Simulation summary

Q: What does HSE06 ΔSCF on r²SCAN geometries give for a Ga atom (neighbours O at 1.84, 1.90 and 1.92 Å; H at 1.61 Å; nearest metal Zn at 3.08 Å; 1.62 Å from the defect) at an O vacancy holding two H (charge 0; as two H on metals; the missing O was bonded to 2 Ga and 1 Zn; nearest metals Zn at 1.8 Å, Ga at 2.0 Å, Ga at 2.2 Å, In at 3.6 Å and Zn at 3.7 Å) in amorphous InGaZnO4 cooled from the melt at 270 K/ps (remark: not checked against measurements; a learned potential made the glass; includes a lasting rearrangement of the glass)?
A: The XPS chemical shift ΔE_b of the Ga 2p level relative to its mean in the defect-free film is 0.05 eV.

Task: estimate the HSE06 ΔSCF on r²SCAN geometries result for S on O's site in β-Ga2O3 in C2/m (charge 0, on the O site with 3 Ga at 1.84 to 1.94 Å, atom: Ga with 3 O at 1.82 to 1.85 Å and 1 S at 2.18 Å, 2.2 Å from the defect) (remark: such values missed their lab check, which had only other elements).
Answer: Ga 2p XPS chemical shift vs. the equivalent site in the defect-free crystal 0.04 eV and Ga 2p core-level shift with respect to the site-averaged pristine bulk value 0.08 eV